Simulation summary

a-Ga-Zn-O (cation ratio Ga:Zn = 1:2), O atom (bonded to 1 Ga and 3 Zn; 3.94 Å from the defect) at interstitial H (charge +1; as a hydroxyl; nearest metals Zn at 2.2 Å, Ga at 2.5 Å, Zn at 2.5 Å, Zn at 2.9 Å and Ga at 3.0 Å); DFT (r2SCAN) (remark: such values missed their lab check; a learned potential made the glass; the sign means little, as η is near 1); ¹⁷O quadrupole coupling C_Q (eQV_zz/h): -2.46 MHz; electric field gradient asymmetry parameter: 0.95
β-ZrF4(100) with one additional formula unit of ZrF4, reaction Zr* + 4 F* + 2 PEt3(g) → ZrF4(PEt3)2(g) at the added Zr atom (originally bonded to 6 F), 1.54 nm^2 surface supercell; HSE06-D3(BJ)//r²SCAN+rVV10 (remark: not checked against measurements); energy of the overall reaction per atom removed: -0.20 eV
a-Ga-Zn-O (cation ratio Ga:Zn = 1:1), O atom (bonded to 3 Ga and 1 Zn; 3.01 Å from the defect) at interstitial H (charge +1; as a hydroxyl; nearest metals Ga at 2.4 Å, Zn at 2.7 Å, Ga at 2.8 Å, Zn at 2.8 Å and Ga at 3.4 Å); HSE06 on r²SCAN geometries (remark: such values missed their lab check; a learned potential made the glass); ¹⁷O quadrupole coupling C_Q (eQV_zz/h): -3.82 MHz
amorphous InGaZnO4 with 6.9 OH/nm², band of the bend of OH bonded to two Ga (one mode per cell) at the reacting site after the step O-GaMe2* + H2O → O-GaMe(OH)* + CH4 (earlier: GaMe3 binds at O-H and loses Me as CH4), supercell cross-section 1.2 nm²; r²SCAN+rVV10 (remark: not checked against measurements; one small patch, and a learned potential made the glass; the product may have lower forms); IR intensity per cell with the field normal to the surface: 33 km/mol
amorphous 1:3:6 indium-gallium-zinc oxide, O atom (neighbours Ga at 1.85 Å (which has 4 O), Zn at 1.93 Å (4 O), Zn at 2.03 Å (4 O)), sample 8, generated by quenching, no defect introduced, smeared by 1 eV, energy axis anchored to the peak position measured for ZnO; r²SCAN with half a core hole (remark: not checked against measurements; a learned potential made the glass); O K-edge absorption intensity at the top of peak 1 of 3 (as a cross section): 0.98 Mb; X-ray absorption cross-section σ at the 2nd of 3 O K-edge peaks: 1.05 Mb; O K-edge XAS peak height (absolute cross section, 3rd of 3 peaks): 0.51 Mb
Al-terminated NiAl(100) surface with one Al atom at 5.7 Å depth replaced by W; r²SCAN+rVV10 on rescaled rev-vdW-DF2 geometries (remark: the same calculation in rev-vdW-DF2 missed its lab check on pure metals; the clean slab may be magnetic); formation energy of substitutional W on the Al site (referenced to the elemental solids): 2.68 eV
Bi3SbTe6 (space group R-3m, no. 166), Pt(i), ordered alloy, at the chemical-potential limit that minimizes the defect formation energy, μ_Pt = -1.14 eV referenced to the element; r²SCAN+rVV10 with HSE06 band edges (remark: a lower state may be missing; not checked against measurements); defect formation energy of the 0 charge state for EF at the valence band edge: 1.92 eV; midgap formation energy: 1.92 eV
reaction Si2H6* + Cl* → SiH3SiH2* + HCl* on Si-terminated IrSi(011) (axes b < a < c) precovered with 8.9 Cl per nm², cell cross-section 1.57 nm^2; r²SCAN+rVV10//rev-vdW-DF2 (remark: the same calculation in rev-vdW-DF2 missed its lab check on clean surfaces' barriers); activation energy Ea (reference: reactants adsorbed separately): 1.44 eV; Ea,rev (from separately adsorbed products): 2.52 eV
bare zinc-blende ZnS(110), recoil ejection of S from the surface, S bonded to 4 Zn atoms of the slab and 2.05 Å lower than the highest atom, initial velocity along the outward normal, 1.22 nm² supercell, T = 0 K; r²SCAN molecular dynamics (remark: not checked against measurements); residual outward Ek of escaped S (est., E_recoil = 10.14 eV): 0.61 eV; residual outward Ek of escaped S (est., E_recoil = 10.57 eV): 1.43 eV
surface-bound MoOBr on silicon-terminated Mo5Si3(110); rev-vdW-DF2 (remark: this method missed its lab check); binding energy to the surface (negative if bound): -5.16 eV; formation energy taking Mo(s), HBr(g), H2O(g) and H2(g) as the reference states: -1.76 eV
clean platinum (111) surface, ordered monolayer of the carboxylic acid C13H23F3O2 (R-COOH → RCOO* + ½ H2, R = 12,12,12-trifluorododecyl), packing density 3.75 molecules/nm², 1 per supercell; optB88-vdW on rev-vdW-DF2 geometries (remark: not checked against measurements); ΔE_rxn per molecule (vs uncoated surface + gas, negative if favourable): -1.73 eV
reaction Al(N(CH3)2)(acac)* → Al(acac)* + N(CH3)2* on Al/Cu-terminated η2-CuAl(001) (axes b < c < a), acac: acetylacetonate; harmonic transition-state theory on RPBE//rev-vdW-DF2 (remark: the saddle has no imaginary mode on a rigid slab); log10 of the forward rate constant in s⁻¹ at 200 °C: 2.8; log10 of the forward rate constant in s⁻¹ at 300 °C: 4.7; log10 of the forward rate constant in s⁻¹ at 400 °C: 6.1; 300 °C reverse rate constant per site at unit coverages, log10(k/s⁻¹): 7.7